Simulation summary

- Bi1 Ca2 Cd1 Sb1 (100) in Cmc2$_{1}$, 9.3-Å-thick slab: GGA-PBEsol surface energy γ 0.81 J/m2
- Mg2 Pd1 (100) in I4/mcm, 12.6-Å-thick slab: PET-OMat-S (machine-learned potential) surface energy γ 1.10 J/m2
- Ge1 Ru1 Si1 (001) in P4/nmm, 16.1-Å-thick slab: DFT-LDA (remark: doubtful: it includes the strain energy of another functional's geometry) surface energy γ 1.31 J/m2
- Ag2HgSI2 in Cmc21, (100) surface, 13.6 Å film: DFT-LDA (remark: doubtful: it includes the strain energy of another functional's geometry) surface energy γ 0.21 J/m2
- Hf1 N1 Ti2 (100) in Cmmm, 6.8-Å-thick slab: r²SCAN surface energy γ 2.08 J/m2
- Ru5 Ta1 (10$\bar{1}$0) in P$\bar{6}$2m, 4.1-Å-thick slab: GGA-PBEsol surface energy γ 3.27 J/m2
- Hf6CoPd2 in Amm2, (010) surface, 13.7 Å film: GGA-PBEsol surface energy γ 1.64 J/m2
- In2AlNAs2 in I-4m2, (100) surface, 7.9 Å film: r²SCAN+D3(BJ) surface energy γ 0.85 J/m2
- BaPd2Al5 in Immm, (010) surface, 18.3 Å film: GGA-PBEsol surface energy γ 1.27 J/m2
- Ag1 In1 Se2 (11$\bar{2}$0) in R$\bar{3}$m, 5.9-Å-thick slab: HSE (remark: doubtful: it includes the strain energy of another functional's geometry) surface energy γ 0.54 J/m2
- Ba1 F1 Ga1 Sb1 (100) in P4/nmm, 4.8-Å-thick slab: r²SCAN surface energy γ 0.50 J/m2
- Ta2NbMo5 in I4/mmm, (100) surface, 11.2 Å film: SG4 (remark: doubtful: it includes the strain energy of another functional's geometry) surface energy γ 3.12 J/m2
- Cd1 In1 P1 Se1 (11$\bar{2}$0) in R3m, 8.4-Å-thick slab: vdW-DF (remark: doubtful: it includes the strain energy of another functional's geometry) surface energy γ 0.47 J/m2
- GaB2As2Sb in Imm2, (100) surface, 7.1 Å film: r²SCAN+SOC (remark: doubtful: it includes the strain energy of another functional's geometry) surface energy γ 0.69 J/m2
- Au3 Cu2 Zr3 (10$\bar{1}$0) in P$\bar{6}$2m, 5.9-Å-thick slab: r²SCAN+D3(BJ)-ATM surface energy γ 2.25 J/m2
- Hg2 Se1 Te1 (100) in Pmn2$_{1}$, 13.4-Å-thick slab: SevenNet-0 (machine-learned potential) surface energy γ 0.05 J/m2
- As1 Ba2 Bi1 Cd1 (110) in Cmc2$_{1}$, 9.1-Å-thick slab: HSE surface energy γ 0.60 J/m2
- Hf2 Ir3 Y2 (10$\bar{1}$1) in R$\bar{3}$m, 7.8-Å-thick slab: GGA-PBEsol surface energy γ 1.96 J/m2
- Ge1 Si2 Ti2 V1 (010) in Cmmm, 12.8-Å-thick slab: r²SCAN+rVV10 surface energy γ 1.31 J/m2
- Al2 Mo2 Ti1 (100) in P4/mbm, 13.5-Å-thick slab: HSE (remark: doubtful: it includes the strain energy of another functional's geometry) surface energy γ 3.01 J/m2
- Al2 Ir1 La1 (11$\bar{2}$0) in R3m, 6.5-Å-thick slab: vdW-DF3-opt2 (remark: doubtful: it includes the strain energy of another functional's geometry) surface energy γ 1.41 J/m2
- Al2 Nb1 Pt3 (110) in P4/mmm, 8.0-Å-thick slab: GGA-PBEsol surface energy γ 1.95 J/m2
- Ru1 Si1 Y1 (010) in Pnma, 4.3-Å-thick slab: PET-OMat-S (machine-learned potential) surface energy γ 1.38 J/m2
- Hf2 Mg3 (11$\bar{2}$0) in R$\bar{3}$m, 7.9-Å-thick slab: MS0 (remark: doubtful: it includes the strain energy of another functional's geometry) surface energy γ 1.30 J/m2
- Mo1 Nb5 (010) in Cmmm, 13.7-Å-thick slab: r²SCAN (remark: doubtful: it includes the strain energy of another functional's geometry) surface energy γ 2.25 J/m2
- Ta2Nb4CN5 in C2/m, (100) surface, 11.3 Å film: MS-B86bl (remark: doubtful: it includes the strain energy of another functional's geometry) surface energy γ 2.30 J/m2
- CdCN2 in R-3m, (10-10) surface, 5.1 Å film: DFT-LDA surface energy γ 1.12 J/m2
- Mo8 Ta1 W2 (001) in C2/m, 5.9-Å-thick slab: GGA-PBEsol surface energy γ 3.69 J/m2
- Fe2 Ni1 (001) in Pnma, 11.3-Å-thick slab: BEEF-vdW (remark: doubtful: it includes the strain energy of another functional's geometry) surface energy γ 2.31 J/m2
- Mg3 Zr4 (101) in I4/mmm, 9.1-Å-thick slab: HSE (remark: doubtful: it includes the strain energy of another functional's geometry) surface energy γ 1.59 J/m2
- Ba2 O8 Si3 (001) in P2$_{1}$/c, 13.9-Å-thick slab: vdW-DF2 (remark: doubtful: it includes the strain energy of another functional's geometry) surface energy γ 1.22 J/m2
- Ag1 F4 Mg1 (001) in P2$_{1}$/c, 5.4-Å-thick slab: SevenNet-0 (machine-learned potential) surface energy γ 0.35 J/m2